First-principles data

Sb-doped Si₃Ge (P-4m2, 2.08% of Ge sites substituted, 2.5×10²⁰ cm⁻³) (ordered alloy, neutral dopants in a periodic supercell, undoped r2SCAN lattice parameters, without SOC) was studied in TASK on r2SCAN geometries (remark: the same calculation in HSE06 missed its lab check), where its optical effective mass (undoped host with as many electrons in rigid bands) equals 0.448 m_e and its unscreened plasma energy (undoped host with as many electrons in rigid bands) equals 0.880 eV.
Within HSE06 on r2SCAN geometries, a 3C-SiC crystal (F-43m) with 1.8×10²¹ arsenic atoms per cubic centimeter incorporated on 3.7% of its silicon sites (periodically repeated neutral dopants, lattice constants fixed at the undoped r2SCAN values, no SOC) (remark: this method missed its lab check) is found to have an optical effective mass (undoped host with as many electrons in rigid bands) of 0.371 m_e and a unscreened plasma energy (undoped host with as many electrons in rigid bands) of 2.58 eV.
bismuth-doped SiGe (F-43m) with a dopant concentration of 8.7×10²⁰ atoms/cm³ (3.7% of the germanium replaced) (ordered alloy, neutral dopants in a periodic supercell, undoped r2SCAN lattice parameters, without SOC) was studied in HSE06 on r2SCAN geometries (remark: this method missed its lab check), where its optical effective mass (undoped host with as many electrons in rigid bands) equals 0.368 m_e and its unscreened plasma energy (undoped host with as many electrons in rigid bands) equals 1.80 eV.
Within LAK on r2SCAN geometries, Si3Ge (P-4m2) with As on 3.12% of the Ge sites (3.8×10²⁰ cm⁻³) (ordered alloy, periodic array of neutral dopants, at the undoped r2SCAN lattice, no spin-orbit coupling) (remark: the same calculation in HSE06 missed its lab check) is found to have an optical effective mass (undoped host with as many electrons in rigid bands) of 0.440 m_e and a unscreened plasma energy (undoped host with as many electrons in rigid bands) of 1.09 eV.
Within HSE06 on r2SCAN geometries, heavily P-doped 4H-SiC (P6_3mc) with 6.25% substitution on the Si sublattice (3.0×10²¹ cm⁻³) (r2SCAN cell dimensions of the dopant-free crystal, periodic neutral dopants, k site 4-fold coordinated by C, local point group 3m, spin-orbit effects excluded) (remark: this method missed its lab check; another form is close in energy, and other methods may prefer it) is found to have an optical effective mass (undoped host with as many electrons in rigid bands) of 0.497 m_e and a unscreened plasma energy (undoped host with as many electrons in rigid bands) of 2.90 eV.
3C-SiC (F-43m) with B on 0.926% of the Si sites (4.5×10²⁰ cm⁻³) (periodic array of neutral dopants, at the undoped r2SCAN lattice, no spin-orbit coupling) was studied in DFT-r2SCAN (remark: the same calculation in HSE06 missed its lab check), where its optical effective mass (undoped host with as many holes in rigid bands) equals 0.682 m_e and its unscreened plasma energy (undoped host with as many holes in rigid bands) equals 0.951 eV.
Within TASK on r2SCAN geometries, 3C-SiC (F-43m) with Bi on 1.56% of the C sites (7.6×10²⁰ cm⁻³) (periodic array of neutral dopants, at the undoped r2SCAN lattice, no spin-orbit coupling) (remark: the same calculation in HSE06 missed its lab check) is found to have an optical effective mass (undoped host with as many electrons in rigid bands) of 0.322 m_e and a unscreened plasma energy (undoped host with as many electrons in rigid bands) of 1.80 eV.
Within HSE06 on r2SCAN geometries, Bi-doped Si₃Ge (P-4m2, 2.08% of Si sites substituted, 7.5×10²⁰ cm⁻³) (ordered alloy, periodic array of neutral dopants, site beside 2 Si and 2 Ge, at the undoped r2SCAN lattice, site symmetry mm2, no spin-orbit coupling) (remark: this method missed its lab check; another form is close in energy, and other methods may prefer it) is found to have an optical effective mass (undoped host with as many electrons in rigid bands) of 0.433 m_e and a unscreened plasma energy (undoped host with as many electrons in rigid bands) of 1.55 eV.
2H-WS2 (P63/mmc) with Cl on 6.25% of the S sites (2.3×10²¹ cm⁻³) (bulk layered crystal, periodic array of neutral dopants, at the undoped r2SCAN+rVV10 lattice, no spin-orbit coupling) was studied in LAK on r2SCAN+rVV10 geometries (remark: the same calculation in HSE06 missed its lab check; dopant states pin the Fermi level, so the carrier count is an estimate), where its optical effective mass (undoped host with as many electrons in rigid bands) equals 0.633 m_e and its unscreened plasma energy (undoped host with as many electrons in rigid bands) equals 2.01 eV.
Within LAK on r2SCAN geometries, aluminum-doped SiGe (F-43m) with a dopant concentration of 3.7×10²⁰ atoms/cm³ (1.56% of the germanium replaced) (ordered alloy, neutral dopants in a periodic supercell, undoped r2SCAN lattice parameters, without SOC) (remark: the same calculation in HSE06 missed its lab check) is found to have an optical effective mass (undoped host with as many holes in rigid bands) of 0.314 m_e and a unscreened plasma energy (undoped host with as many holes in rigid bands) of 1.27 eV.
Within DFT-r2SCAN, 3C-SiC (F-43m) with N on 1.56% of the C sites (7.6×10²⁰ cm⁻³) (periodic array of neutral dopants, at the undoped r2SCAN lattice, no spin-orbit coupling) (remark: the same calculation in HSE06 missed its lab check) is found to have an optical effective mass (undoped host with as many electrons in rigid bands) of 0.343 m_e and a unscreened plasma energy (undoped host with as many electrons in rigid bands) of 1.74 eV.
Ge-site P-doped Si₃Ge (P-4m2, P/(P+Ge) = 3.12%, N_P = 3.8×10²⁰ cm⁻³) (ordered alloy, neutral dopants in a periodic supercell, undoped r2SCAN lattice parameters, without SOC) was studied in HSE06 on r2SCAN geometries (remark: this method missed its lab check; the sampled k-points may miss some valleys), where its optical effective mass (undoped host with as many electrons in jellium) equals 0.419 m_e and its unscreened plasma energy (undoped host with as many electrons in jellium) equals 1.11 eV.
a 3C-SiC crystal (F-43m) with 3.0×10²¹ gallium atoms per cubic centimeter incorporated on 6.25% of its silicon sites (periodically repeated neutral dopants, lattice constants fixed at the undoped r2SCAN values, no SOC) was studied in HSE06 on r2SCAN geometries (remark: this method missed its lab check), where its optical effective mass (undoped host with as many holes in rigid bands) equals 0.707 m_e and its unscreened plasma energy (undoped host with as many holes in rigid bands) equals 2.43 eV.
As-doped 2H-MoTe₂ (P63/mmc) with 2.08% of Te sites substituted (5.4×10²⁰ cm⁻³) (layered bulk crystal, periodic neutral dopants, pristine r2SCAN+rVV10 cell, no SOC) was studied in r2SCAN on r2SCAN+rVV10 geometries (remark: the same calculation in HSE06 missed its lab check), where its optical effective mass (undoped host with as many holes in rigid bands) equals 1.25 m_e and its unscreened plasma energy (undoped host with as many holes in rigid bands) equals 0.774 eV.
Within LAK on r2SCAN geometries, In-doped Si₃Ge (P-4m2, 6.25% of Ge sites substituted, 7.5×10²⁰ cm⁻³) (ordered alloy, neutral dopants in a periodic supercell, undoped r2SCAN lattice parameters, without SOC) (remark: the same calculation in HSE06 missed its lab check) is found to have an optical effective mass (undoped host with as many holes in rigid bands) of 0.359 m_e and a unscreened plasma energy (undoped host with as many holes in rigid bands) of 1.70 eV.
4H-SiC (P63mc) at a substitutional N doping level of 3.8×10²⁰/cm³ (0.781% of C lattice sites) (neutral dopant in a periodic supercell, hexagonal site with 4 Si neighbors, undoped r2SCAN lattice parameters, 3m site symmetry, without SOC) was studied in DFT-r2SCAN (remark: the same calculation in HSE06 missed its lab check; another form is close in energy, and other methods may prefer it), where its optical effective mass (undoped host with as many electrons in rigid bands) equals 0.407 m_e and its unscreened plasma energy (undoped host with as many electrons in rigid bands) equals 1.13 eV.
2H-MoSe2 (P63/mmc) with Nb on 3.12% of the Mo sites (5.0×10²⁰ cm⁻³) (bulk layered crystal, periodic array of neutral dopants, at the undoped r2SCAN+rVV10 lattice, no spin-orbit coupling) was studied in TASK on r2SCAN+rVV10 geometries (remark: the same calculation in HSE06 missed its lab check), where its optical effective mass (undoped host with as many holes in rigid bands) equals 0.947 m_e and its unscreened plasma energy (undoped host with as many holes in rigid bands) equals 0.857 eV.
Within DFT-r2SCAN, Bi-doped Si₃Ge (P-4m2, 2.08% of Ge sites substituted, 2.5×10²⁰ cm⁻³) (ordered alloy, neutral dopants in a periodic supercell, undoped r2SCAN lattice parameters, without SOC) (remark: the same calculation in HSE06 missed its lab check; the sampled k-points may miss some valleys) is found to have an optical effective mass (undoped host with as many electrons in jellium) of 0.436 m_e and a unscreened plasma energy (undoped host with as many electrons in jellium) of 0.892 eV.
Within TASK on r2SCAN geometries, zinc-blende SiC (3C, F-43m) containing 4.5×10²⁰ P atoms/cm³ in place of 0.926% of the Si atoms (periodically repeated neutral dopants, lattice constants fixed at the undoped r2SCAN values, no SOC) (remark: the same calculation in HSE06 missed its lab check) is found to have an optical effective mass (undoped host with as many electrons in rigid bands) of 0.308 m_e and a unscreened plasma energy (undoped host with as many electrons in rigid bands) of 1.42 eV.
Within DFT-r2SCAN, zinc-blende SiC (3C, F-43m) containing 7.6×10²⁰ Al atoms/cm³ in place of 1.56% of the Si atoms (periodically repeated neutral dopants, lattice constants fixed at the undoped r2SCAN values, no SOC) (remark: the same calculation in HSE06 missed its lab check) is found to have an optical effective mass (undoped host with as many holes in rigid bands) of 0.688 m_e and a unscreened plasma energy (undoped host with as many holes in rigid bands) of 1.23 eV.
Within DFT-r2SCAN, heavily P-doped 4H-SiC (P6_3mc) with 2.78% substitution on the C sublattice (1.3×10²¹ cm⁻³) (neutral dopant in a periodic supercell, hexagonal site with 4 Si neighbors, undoped r2SCAN lattice parameters, 3m site symmetry, without SOC) (remark: the same calculation in HSE06 missed its lab check; another form is close in energy, and other methods may prefer it) is found to have an optical effective mass (undoped host with as many electrons in rigid bands) of 0.443 m_e and a unscreened plasma energy (undoped host with as many electrons in rigid bands) of 2.04 eV.
Within HSE06 on r2SCAN geometries, boron-doped diamond (Fd-3m, 1.56% of C sites substituted, 2.8×10²¹ cm⁻³) (periodically repeated neutral dopants, lattice constants fixed at the undoped r2SCAN values, no SOC) (remark: this method missed its lab check) is found to have an optical effective mass (undoped host with as many holes in rigid bands) of 0.516 m_e and a unscreened plasma energy (undoped host with as many holes in rigid bands) of 2.72 eV.
As-doped 2H-WS₂ (P63/mmc) with 1% of S sites substituted (3.7×10²⁰ cm⁻³) (layered bulk crystal, periodic neutral dopants, pristine r2SCAN+rVV10 cell, no SOC) was studied in TASK on r2SCAN+rVV10 geometries (remark: the same calculation in HSE06 missed its lab check), where its optical effective mass (undoped host with as many holes in rigid bands) equals 0.686 m_e and its unscreened plasma energy (undoped host with as many holes in rigid bands) equals 0.860 eV.
heavily doped Si (Fd-3m) with Al substituting for 0.463% of the host atoms (2.3×10²⁰ cm⁻³) (periodically repeated neutral dopants, lattice constants fixed at the undoped r2SCAN values, no SOC) was studied in DFT-r2SCAN (remark: the same calculation in HSE06 missed its lab check), where its optical effective mass (undoped host with as many holes in rigid bands) equals 0.333 m_e and its unscreened plasma energy (undoped host with as many holes in rigid bands) equals 0.975 eV.